tetragonal BaO2 [I4/mmm] | DFT-r2SCAN | hole mass (harmonic mean over directions) 2.867 m_e
Mg2Zn2SSe3 [Fmm2], 3 + 3 superlattice | DFT-PBEsol | hole mass (harmonic mean over directions) 0.482 m_e
chalcopyrite MgSiSb2 | DFT-PBEsol | hole mass (harmonic mean over directions) 0.157 m_e
monoclinic ScGaNb2O8 [P2, No. 3], 1:1 superlattice | LAK (remark: doubtful) | hole mass (harmonic mean over directions) 2.252 m_e
RbScSeS [Pc], 2 + 2 superlattice | DFT-HSE06 (remark: doubtful) | hole mass (harmonic mean over directions) 0.534 m_e
triclinic Cs2TeSeS4 [P1, No. 1] | DFT-r2SCAN (remark: doubtful) | hole mass (harmonic mean over directions) 0.968 m_e
monoclinic LaYTa2O8 [P2/c, No. 13], 2:2 superlattice | DFT-r2SCAN | hole mass (harmonic mean over directions) 2.191 m_e
TlAgS [P4/nmm] | DFT-PBEsol | hole mass (harmonic mean over directions) 0.628 m_e | median energy of the optical transitions 2.551 eV | shear modulus (Hill average) 4.99 GPa | Young's modulus (Hill average) 14.33 GPa | elastic constant C11 57.70 GPa | elastic constant C12 26.57 GPa
In2NbVO8 [Amm2], 1 + 1 superlattice | DFT-r2SCAN | hole mass (harmonic mean over directions) 1.671 m_e
monoclinic MgZnPN3 [Cm, No. 8], 2:2 superlattice | DFT-r2SCAN | hole mass (harmonic mean over directions) 1.851 m_e
monoclinic Li3AgH4Se2S2 [P2, No. 3], 2:2 superlattice | DFT-r2SCAN (remark: doubtful) | hole mass (harmonic mean over directions) 1.543 m_e
CsRbBr2Cl4 [R-3m], 1 + 1 superlattice | DFT-PBEsol | hole mass (harmonic mean over directions) 1.912 m_e
LiBa2CuO4 [P4/mmm] | BEEF-vdW (remark: doubtful) | hole mass (harmonic mean over directions) 1.199 m_e
RbHSO3 [P-1] | DFT-PBEsol (remark: doubtful) | hole mass (harmonic mean over directions) 4.490 m_e
monoclinic KTiO3 [C2/m, No. 12] | DFT-HSE06 (remark: doubtful) | hole mass (harmonic mean over directions) 3.219 m_e
monoclinic LaGaTeSe [Pm, No. 6], 2:2 superlattice | LDA+SOC | hole mass (harmonic mean over directions) 0.381 m_e
orthorhombic CsAg2IBrCl [Amm2, No. 38], 1:1 superlattice | DFT-r2SCAN | hole mass (harmonic mean over directions) 1.190 m_e
GeAsSe [C2/m] | r2SCAN+D3(BJ) | hole mass (harmonic mean over directions) 0.420 m_e
KZrO3 [C2/m] | DFT-HSE06 (remark: doubtful) | hole mass (harmonic mean over directions) 2.869 m_e
rhombohedral KGdSe2 [R-3m, No. 166] | DFT-PBEsol | hole mass (harmonic mean over directions) 0.380 m_e | largest spin moment on one atom 6.775 μB
tetragonal ZrSnS4 [I-4, No. 82] | DFT-PBEsol (remark: doubtful) | hole mass (harmonic mean over directions) 1.044 m_e
rhombohedral HgCN2 [R-3m, No. 166] | DFT-PBEsol (remark: doubtful) | hole mass (harmonic mean over directions) 0.656 m_e
GaP [P42/mnm] | SCAN+rVV10 | hole mass (harmonic mean over directions) 0.299 m_e; vs experimental value: GaP (zincblende, F-43m): hole mass = 0.5 m_e (300 K)
monoclinic ZrSnSe2S2 [C2, No. 5], 1:1 superlattice | GLLB-SC | hole mass (harmonic mean over directions) 0.961 m_e
rhombohedral HfTiFe3As2 [R3m, No. 160], 2:2 superlattice | DFT-r2SCAN | hole mass (harmonic mean over directions) 0.498 m_e
orthorhombic Cd4MgHgSe4Te2 [Pmm2, No. 25], 1:1 superlattice | EV93 | hole mass (harmonic mean over directions) 0.354 m_e
rhombohedral Ti2Ru3BiSb [R3m, No. 160], 1:1 superlattice | BLYP | hole mass (harmonic mean over directions) 0.645 m_e
BaSrO4 [C2/m], 1 + 1 superlattice | DFT-r2SCAN | hole mass (harmonic mean over directions) 2.973 m_e
orthorhombic Ga2AsP [Pca21, No. 29], 2:2 superlattice | DFT-PBEsol | hole mass (harmonic mean over directions) 0.178 m_e
tetragonal Ba2MoWO8 [I-4, No. 82], 1:1 superlattice | DFT-r2SCAN (remark: doubtful) | hole mass (harmonic mean over directions) 3.143 m_e
Cs2SnGeI6 [R3m], 2 + 2 superlattice | LAK | hole mass (harmonic mean over directions) 0.026 m_e
hexagonal LuScH2Br4 [P-6m2, No. 187], 1:1 superlattice | vdW-DF-C09 | hole mass (harmonic mean over directions) 1.302 m_e